First-principles data

PET-OMat-S (machine-learned potential) run on MoFe2Pt3 in P4/mmm finished: lowest optical phonon at the zone centre (negative if imaginary) = 59.97 cm⁻¹
DFT-PBEsol run on tetragonal Ir₄TiSc₃ in P4/mmm, tetragonal finished: lowest optical phonon at the zone centre (negative if imaginary) = 62.07 cm⁻¹
MACE-MPA-0 (machine-learned potential) run on LaCu3Ge2 in P63/mmc finished: lowest optical phonon at the zone centre (negative if imaginary) = 24.93 cm⁻¹
DFT-PBEsol run on rhombohedral ordered Hf₀.₅Ti₀.₅NiSi in R3m, rhombohedral finished: lowest optical phonon at the zone centre (negative if imaginary) = 134.8 cm⁻¹